DFT results

formula & space group & case & functional & remark & half-trace of the in-plane stress tensor (compression negative) [GPa] \\
\hline
Sr$_2$ZrSnO$_6$ & I4/m, #87 & +1.5% biaxial (100) strain at constant perpendicular cell length & PBEsol & - & 5.383 \\
GePbCSn & P-4m2, #115 & biaxially strained by -1.6% in the (001) plane & PBE+D3(BJ) & - & -1.237 \\
Ti$_4$MoN$_5$ & R-3m, #166 & biaxially strained by +1% in the (0001) plane & PBE & - & 4.937 \\
barium strontium hafnium oxide (BaSrHf2O6) & P4/mmm & +1.6% isotropic strain within the (110) plane & PBEsol & - & 5.158 \\
β-Ge$_3$N$_4$ & - & biaxially strained by -1.2% in the (0001) plane & PBEsol & - & -4.994 \\
chalcopyrite CuGaSe$_2$ & - & +1.6% biaxial (001) strain at constant perpendicular cell length & PBEsol & - & 2.278 \\
MoWO6 & P4mm & +2.4% biaxial strain in the (110) plane & PBEsol & - & 7.969 \\
Nd2SbO2 & I4/mmm & -2% biaxial strain in the (110) plane & PBE & doubtful: the cell may not be fully relaxed & -2.238 \\
rhombohedral Sb & R-3m, #166 & -2.25% biaxial (10-10) strain at constant perpendicular cell length & PBEsol & - & -2.716 \\
LaYAl2O6 & R32 & -3% biaxial strain in the (10-10) plane & PBEsol & - & -13.43 \\
Ga3AsSb2 & I-4m2 & +3% biaxial strain in the (001) plane, other dimensions held & LAK & - & 3.241 \\
CdSnO$_3$ & R32, #155 & +1.6% biaxial (11-20) strain at constant perpendicular cell length & PBEsol & - & 4.810 \\